Simulation summary

Q: What does r2SCAN+rVV10 give for the (211) surface of La4SiAs2 (I-42d) (ending in 2 La over 2 La and SiAs and, on the other side, ending in 2 La over 2 As)?
A: The mean surface energy γ is 1.09 J/m² and the directionally averaged mean tensile surface stress f is 0.7 N/m.

Task: estimate the r2SCAN+rVV10 with HSE06 band edges result for a nitrogen substitutional on sulfur (N_S) in GaInS₃ (No. 36) (4a (0, 0.28, 0.24)).
Answer: (0/−1) level relative to the valence band maximum 0.81 eV and (0/−1) level's depth below the conduction band minimum 1.96 eV

Q: What does DFT (r2SCAN) give for the (211) surface plane of rhodium triarsenide (No. 204) (outermost layer half a plane of Rh, subsurface As)?
A: The E_vac − EF is 4.7 eV.

Q: What does r2SCAN with HSE06 band edges give for an aluminum substitutional on carbon (Al_C) in Y₄C₇ (No. 14) (at (0.3, 0.65, 0.24) on a 4e lattice site)?
A: The (0/−1) level relative to the valence band maximum is 0.33 eV and the (0/−1) level's depth below the conduction band minimum is 0.85 eV.

Q: What does DFT (r2SCAN) give for the (101̄1) surface plane of BiAg₃Ca₄ (No. 166) (outermost layer Ag, subsurface Ca)?
A: The E_vac − EF is 2.9 eV.

Q: What does hybrid DFT (HSE06) give for C on N's site next to Hf on Al's site in wurtzite AlN (P63mc)?
A: The binding energy Eb (C_N⁺¹ + Hf_Al⁺¹ + h⁺ -> (C_N–Hf_Al)⁺³, energy released on pairing) is -0.33 eV, the binding energy Eb (C_N⁰ + Hf_Al⁺¹ -> (C_N–Hf_Al)⁺¹, energy released on pairing) is 0.32 eV, the binding energy Eb (C_N⁻¹ + Hf_Al⁺¹ -> (C_N–Hf_Al)⁰, energy released on pairing) is 0.96 eV and the binding energy Eb (C_N⁻¹ + Hf_Al⁰ -> (C_N–Hf_Al)⁻¹, energy released on pairing) is 0.31 eV.

Q: What does DFT (r2SCAN) give for O and S on each other's sites in Sr10(PO4)6S (P-3) (charge: 0) (remark: ends as another defect, in which an exchanged atom lies far from the site that it was given)?
A: The formation energy of a pair of neighbouring anti-site defects is 2.92 eV.

Q: What does r2SCAN with HSE06 band edges give for a palladium monovacancy (V_Pd) in Pd₂La₂O₅ (No. 84) (remark: further charges may be stable)?
A: The spectral width of the emission at T = 300 K (e⁻ capture, initial q = -1) is 0.43 eV.

Q: What does DFT (r2SCAN) give for Sn in dilute solid solution in C1b AuMnSb (remark: it replaces Sb)?
A: The heat of solution ΔH_sol at the solubility limit is -0.26 eV and the relaxation volume ΔV_rel is -1.7 Å³ per solute atom.

Q: What does r2SCAN with HSE06 band edges give for antisite arsenic on the sulfur sublattice (As_S) in Ga₄ZnAs₄S (No. 160) (at the allowed chemical potentials that minimize its formation energy)?
A: The defect formation enthalpy with the Fermi energy at midgap is -0.44 eV.

Q: What does DFT (r2SCAN) give for the (110) surface plane of HfAgYS₄ (No. 74) (outermost layer half a plane of Ag, subsurface S, from the bulk band edges)?
A: The CBM depth below vacuum is 4.4 eV.

Q: What does DFT (r2SCAN) give for As in dilute solid solution in Pd₁₆S₇ (No. 217) (remark: it replaces S; with a chemical potential of -0.89 eV for the replaced atom)?
A: The solution energy relative to the elemental solute is -0.64 eV.

Q: What does hybrid DFT (HSE06) give for an oxygen–carbon defect pair (O_N–C_N) in wurtzite gallium nitride?
A: The binding energy Eb (C_N⁰ + O_N⁺¹ -> (C_N–O_N)⁺¹, energy released on pairing) is 0.12 eV and the binding energy Eb (C_N⁻¹ + O_N⁺¹ -> (C_N–O_N)⁰, energy released on pairing) is 0.52 eV.

Task: estimate the hybrid DFT (HSE06) result for a nitrogen–nitrogen defect pair (Nᵢ–N_C) in 4H-silicon carbide (remark: N_i can rearrange into a lower defect).
Answer: binding energy Eb (N_C⁺¹ + Nᵢ⁺¹ -> (N_C–Nᵢ)⁺², energy released on pairing) -0.27 eV, binding energy Eb (N_C⁺¹ + Nᵢ⁰ -> (N_C–Nᵢ)⁺¹, energy released on pairing) 0.24 eV and binding energy Eb (N_C⁺¹ + Nᵢ⁻¹ -> (N_C–Nᵢ)⁰, energy released on pairing) 1.54 eV

Q: What does r2SCAN+rVV10 give for the (0001) surface plane of Sb₂Se₂S (No. 166) (outermost layer Se, subsurface Sb, from the bulk band edges)?
A: The ionisation energy is 5.1 eV.

Q: What does r2SCAN with HSE06 band edges give for a sulfur substitutional on fluorine (S_F) in cryolite-type sodium hexafluoroscandate (4e (0.25, 0.71, 0.42), under optimal growth conditions for forming this defect) (remark: further charges may be stable)?
A: The defect formation energy ΔHD,q (q = +3, EF = EV) is -7.51 eV, the defect formation energy ΔHD,q (q = +2, EF = EV) is -4.52 eV, the defect formation energy ΔHD,q (q = +1, EF = EV) is -1.68 eV, the defect formation energy ΔHD,q (q = 0, EF = EV) is 2.17 eV and the defect formation energy ΔHD,q (q = -1, EF = EV) is 7.14 eV.

Task: estimate the r2SCAN with HSE06 band edges result for Ba on Rb's site in RbNaZn2P2 (P-3m1) (in the growth that favours it most) (remark: further charges may be stable).
Answer: defect formation enthalpy with the Fermi energy at midgap 0.51 eV

Task: estimate the DFT (r2SCAN) result for the (110) surface of Ca2Pt2Ga (C2/c) (ending in Ca over Pt).
Answer: E_vac − EF 2.5 eV

Task: estimate the r2SCAN+rVV10 with HSE06 band edges result for a nitrogen substitutional on tellurium (N_Te) in BeHgTe₂ (No. 122) (at the allowed chemical potentials that minimize its formation energy).
Answer: defect formation enthalpy with the Fermi energy at midgap 2.84 eV

Task: estimate the DD-RSH-CAM result for Cu vacancy in Cu2MgSiSe4 (Pmn21).
Answer: (0/−1) level relative to the valence band maximum 0.11 eV and (0/−1) level's depth below the conduction band minimum 2.80 eV

Task: estimate the DFT (r2SCAN) result for the (101̄) surface plane of Zr₃C₂O (No. 12) (outermost layer Zr₃C₂O, subsurface Zr₃C₂O).
Answer: surface formation energy 1.7 J/m²

Q: What does hybrid DFT (HSE06) give for a titanium–silicon defect pair (Ti_Si–Si_N) in β-silicon nitride (remark: some electrons of Si_N–Ti_Si(-3) may be the host's own)?
A: The (−2/−3) level relative to the valence band maximum is 5.50 eV and the (−2/−3) level's depth below the conduction band minimum is 0.27 eV.

Task: estimate the r2SCAN with HSE06 band edges result for Ag on Ti's site in rutile TiO2 (P42/mnm).
Answer: emission bandwidth at 300 K for hole capture by a center of charge -3 0.54 eV

Task: estimate the r2SCAN+U+rVV10 result for the (100) surface plane of chromium(II) bromide (No. 12) (outermost layer Br, subsurface Cr).
Answer: site-projected magnetic moment of the outermost Cr atoms 3.54 μ_B

Task: estimate the r2SCAN with HSE06 band edges result for a magnesium monovacancy (V_Mg) in HgMg₃S₄ (No. 31) (Wyckoff site 4b, x = 0.25, y = 0.67, z = 0.0, growth conditions minimizing the defect formation energy) (remark: further charges may be stable).
Answer: defect formation enthalpy with the Fermi energy at midgap 2.17 eV

Task: estimate the r2SCAN+rVV10 result for TaCoS₄ (No. 31).
Answer: energy above the hull (EAH) 0.0 meV atom⁻¹, atomization energy per atom 5.14 eV atom⁻¹, density 5.54 g/cm^3 and heat of formation with spin-orbit effects included -0.861 eV atom⁻¹

Task: estimate the r2SCAN with HSE06 band edges result for interstitial Sc in Au3ScO6 (P-1) (in equilibrium with the phases into which the crystal would decompose) (remark: further charges may be stable).
Answer: defect formation enthalpy with the Fermi energy at midgap 4.37 eV

Task: estimate the r2SCAN+rVV10 with HSE06 band edges result for antisite cadmium on the selenium sublattice (Cd_Se) in spinel Sc₂CdSe₄.
Answer: (+2/+1) level relative to the valence band maximum 1.30 eV, (+2/+1) level's depth below the conduction band minimum 0.06 eV, (+1/0) level relative to the valence band maximum 1.34 eV and (+1/0) level's depth below the conduction band minimum 0.01 eV

Task: estimate the DFT (r2SCAN) result for C on Si's site next to a vacancy of Si in α-quartz SiO2 (P3221) (remark: C_Si–v_Si(-2) has rearranged away from the named sites; the host may rearrange around C_Si–v_Si(-2); C_Si–v_Si(-2) may not be converged; C_Si–v_Si(-3) may not be converged; C_Si–v_Si can rearrange into a lower defect).
Answer: (−2/−3) level relative to the valence band maximum 4.41 eV

Task: estimate the DFT (r2SCAN) result for the (100) surface plane of SnRuPr (No. 62) (outermost layer Pr, subsurface Ru).
Answer: surface formation energy 1.3 J/m²

Q: What does r2SCAN+rVV10 give for tantalum ditelluride (No. 12)?
A: The centre-to-centre layer separation in the crystal is 6.78 Å and the shortest interlayer contact is 3.65 Å.

Task: estimate the r2SCAN+U+rVV10 result for the (110) surface plane of CoCs₃Br₅ (No. 140) (outermost layer half a plane of Cs₂Br₂, subsurface Cs).
Answer: surface formation energy 0.3 J/m²